Calculated properties

With r2SCAN, we obtain for PtAu2Zn4 (Cmmm) a mean Bader charge (Pt) of -0.89 e, a mean Bader charge (Au) of -0.70 e and a mean Bader charge (Zn) of 0.57 e.
With r2SCAN, we obtain for AuAlS2 (Cc) a field gradient Vzz (Al) of 0.94 ×10²¹ V/m², a field gradient's asymmetry (Al) of 0.34, a quadrupole coupling size (Al) of 3.34 MHz and a highest NQR line (Al) of 0.981 MHz.
Calculations on La2Cu3AgGe4 (P-4m2) with r2SCAN yield a plasma frequency of 4.06 eV, a rms Fermi velocity of 5.99 ×10⁵ m/s, a resistivity times mean free path of 19.0 ×10⁻¹⁶ Ω m², a lowest plasma frequency of 3.45 eV, a highest plasma frequency of 4.33 eV and a resistivity times mean free path along best axis of 16.3 ×10⁻¹⁶ Ω m².
Calculations on ZrVCl6 (P-31c) with HSE06 yield a calculated band gap of 2.69 eV.
With r2SCAN, we obtain for Zr2NiAl3 (P63/mmc) a plasma frequency of 3.28 eV, a rms Fermi velocity of 3.33 ×10⁵ m/s, a resistivity times mean free path of 16.5 ×10⁻¹⁶ Ω m², a lowest plasma frequency of 2.65 eV, a highest plasma frequency of 4.27 eV and a resistivity times mean free path along best axis of 9.95 ×10⁻¹⁶ Ω m².
With r2SCAN+rVV10 shifted to the HSE06 gap, we obtain for Tl2Sc2SnS6 (C2/m) a calculated onset above band gap of 0.91 eV, an onset of direct absorption at 10 per μm of 2.70 eV, a direct absorption at 589 nm of 0.97 per μm and an efficiency of an ideal solar cell 0.5 μm thick by direct absorption of 12.3 %.
With r2SCAN, we obtain for Mg2Ag5Sn (I4/mmm) a colour CIELAB (L*) of 92, a colour CIELAB (a*) of 0.00, a colour CIELAB (b*) of 5 and a colour CIELAB (C*) of 5.
Calculations on SrRuO3 (R-3c) with r2SCAN yield a mean Bader basin volume (Sr) of 15.3 Å³, a mean Bader basin volume (Ru) of 10.4 Å³ and a mean Bader basin volume (O) of 11.7 Å³.
With r2SCAN+rVV10, we obtain for Fr2SeCl6 (Fm-3m) a nearest neighbours (Se–Cl) of 2.43 Å and a nearest neighbours (Fr–Cl) of 3.67 Å.
Calculations on Ca2SnVO6 (P21/c) with r2SCAN+U yield an elastic constant (C11) of 283 GPa, an elastic constant (C12) of 132 GPa, an elastic constant (C13) of 111 GPa, an elastic constant (C22) of 300 GPa, an elastic constant (C23) of 107 GPa and an elastic constant (C33) of 305 GPa.
Calculations on ZnMoN2 (P63mc) with r2SCAN yield a bulk modulus of 256 GPa.
Calculations on Ca3Cu2Au4 (C2/m) with r2SCAN yield a reflectance (450 nm) of 50 %, a reflectance (550 nm) of 59 %, a reflectance (633 nm) of 56 % and a reflectance (650 nm) of 56 %.
Calculations on WSi (P213) with r2SCAN yield a unscreened plasma energy of free electrons of 4.12 eV, a lowest plasmon of 22.80 eV, a sunlight absorbed by an opaque piece of 47 %, a daylight through a 10 nm film of 40 % and a mean interband ε2 from 800 to 2500 nm of 38.
Calculations on TaNb4Ni4P4 (I4/m) with r2SCAN yield a mean interband ε2 from 800 to 2500 nm of 42.
Calculations on C2H6NI2 (P-1) with r2SCAN+rVV10 yield an electron density of states mass of 5.1 m_e, an effective density of conduction states at 300 K of 2.9e+20 per cm³, a distance to the next conduction band of 2.75 eV, a hole mass of 1.5 m_e, a hole density of states mass of 1.9 m_e and an effective density of valence states at 300 K of 6.5e+19 per cm³.
With r2SCAN+U, we obtain for SrCaMnF6 (P312) a Curie Weiss temperature of -0.050 K.
Calculations on Ca2LaCBi (P4/mmm) with r2SCAN+rVV10 yield a resistivity times mean free path along worst axis of 55.7 ×10⁻¹⁶ Ω m².
With r2SCAN, we obtain for Ag2Cu(NO3)4 (P-1) an elastic constant (C45) of 1.4 GPa, an elastic constant (C46) of -1.0 GPa and an elastic constant (C56) of -4.6 GPa.
With HSE06, we obtain for InAl3Te4 (P63mc) a calculated band gap of 1.39 eV.
Calculations on Zr6AlSn (P-6m2) with r2SCAN yield an electrons per atom (filled shells, Sn 5p) of 3.0 and a band centre from the Fermi level (filled shells, Sn 5p) of -3.12 eV.
Calculations on C14H11FN2O3 (Cc) with r2SCAN+rVV10 yield a calculated band gap of 1.90 eV.
Calculations on FeAl2O4 (P1) with r2SCAN+U yield a formation energy of -2.85 eV/atom. Measurements on FeAl2O4 (cubic, Fd-3m) find a formation enthalpy of -1975 kJ/mol.
With r2SCAN, we obtain for Nb5Ga2Ge (I4/mcm) a permittivity at 633 nm (ε1) of 6.2 and a permittivity at 633 nm (ε2) of 25.
Calculations on Sc4NiRh2Zn (R-3m) with r2SCAN yield a bulk modulus of 121 GPa.
With r2SCAN, we obtain for Cu4Ag2Au5 (C2/m) a resistivity times mean free path along worst axis of 10.4 ×10⁻¹⁶ Ω m².
Calculations on YbRh6P4 (P-6) with r2SCAN yield a mean Bader charge (Yb) of 1.53 e, a mean Bader charge (Rh) of -0.13 e and a mean Bader charge (P) of -0.19 e.
With r2SCAN shifted to the HSE06 gap with spin–orbit coupling, we obtain for Ba3Bi2WO9 (P-3c1) a refractive index at 589 nm (across c) of 2.70 and a refractive index at 589 nm (along c) of 2.61.
With r2SCAN, we obtain for Ba2Ag4InSn3 (P-4m2) a calculated band gap with spin-orbit coupling of 0.00 eV.
With r2SCAN with spin–orbit coupling, we obtain for RbK2PaF8 (I-4m2) a valence spin splitting of 0.00 meV and a conduction spin splitting of 0.00 meV.
Calculations on Co2Ni8Ge (C2/m) with r2SCAN yield a quadrupole coupling size (Ge) of 3.54 MHz and a highest NQR line (Ge) of 0.590 MHz.
Calculations on Li4CrSnO6 (C2) with r2SCAN+U yield a formation energy of -2.16 eV/atom.
Calculations on BiCuCr2O8 (I-4m2) with r2SCAN+U shifted to the HSE06 gap yield a refractive index at 589 nm (across c) of 2.68 and a refractive index at 589 nm (along c) of 2.63.